Calculated properties

clean (0001) surface of ruthenium in comparison with amorphous SiO2 bearing 4.1 OH per square nanometer, initial uptake of dicarbonyl(cyclopentadienyl)(ethyl)ruthenium with no inhibitor, precursor pressure at the surface 10 Pa; transition-state theory on optB88-vdW//r²SCAN+rVV10 (no better than guessing on published processes) (remark: r2SCAN+rVV10 missed its lab check on sticking probabilities; first steps on ideal surfaces, not a film's selectivity; one patch of a glass that a learned potential made; the slab has a lower form; this approach missed its lab check on selectivity; uptake on Ru(0001) may be too high; uptake on SiO2 is rough); decadic logarithm of the uptake rate ratio r(Ru(0001))/r(SiO2) at 150 °C: 3.1; decadic logarithm of the uptake rate ratio r(Ru(0001))/r(SiO2) at 250 °C: 3.5; decadic logarithm of the uptake rate ratio r(Ru(0001))/r(SiO2) at 350 °C: 3.8